Computed values

| formula | case | method | remark | electric quadrupole coupling constant C_Q of the O-17 nucleus [MHz] |
|---|---|---|---|---|
| low-density amorphous InGaZnO4 (4.75 g/cm³) | O atom (bonded to 2 In and 1 Ga; 3.92 Å from the defect) at an O vacancy (charge +2; the missing O was bonded to 1 In, 1 Ga and 1 Zn; nearest metals Ga at 2.1 Å, In at 2.5 Å, Zn at 2.5 Å, In at 3.3 Å and Ga at 3.4 Å) | HSE06 on r2SCAN geometries | such values missed their lab check; a learned potential made the glass | 4.79 |